DFT results

HSE06 gives orthorhombic Ta₆Mo₅Co (001) (Immm) (13.5 Å slab) a work function Φ of 4.8 eV.

r²SCAN gives tetragonal CeNiB₄ (I4/mmm) a ΔH_f of -0.6 eV per atom.

BEEF-vdW gives tetragonal SrLa₄Te₅ (100) (I4/mmm) (9.1 Å slab) a work function Φ of 3.0 eV.

HSE06 predicts that the (11-20) surface of KNaTeBr6 (P312) (14.7 Å film) has a theoretical E_g of 2.1 eV.

r²SCAN predicts that tetragonal Ca₂Rh (101) (I4/mcm) (9.2 Å slab) has a mean nearest-neighbor separation of 2.801 Å, a film thickness measured between the outermost atomic centers of 7.691 Å and a minimum atomic pair distance r_min of 2.657 Å.

HSEsol predicts that tetragonal CaPt₂Ga₂ (I4/mmm) has a density of states N(E) averaged over approximately E_F ± 0.2 eV of 0.359 states/eV per atom.

r2SCAN+SOC gives a neutral Ir-on-Bi antisite in IrBiO4 (P-1) (36-atom cell, from the pure elements) (remark: doubtful: it includes the strain energy of another functional's geometry) a formation energy E_f of 2.6 eV.

r²SCAN predicts that Ga_Au (14-fold site) in tetragonal Ca₃ScAu₄ (P4/mmm) (1 of 16 replaced) (remark: doubtful) has a substitutional energy of 0.8 eV.

HSE06 gives TiRhZn (P-3m1) a density of states N(E) averaged over approximately E_F ± 0.2 eV of 0.364 states/eV per atom.

r²SCAN predicts that triclinic LiCdBO₃ (001) (P1̄) (16.5 Å slab) has a VBM depth below vacuum of 6.2 eV.

HSE06 gives NbNi3 (R-3m) a theoretical E_g of 0.0 eV.

HSE06 predicts that Co_Ni (11-fold site) in orthorhombic VNi (Pnma) (1 of 16 replaced) has a density of states N(E) averaged over approximately E_F ± 0.4 eV of 0.559 states/eV per atom.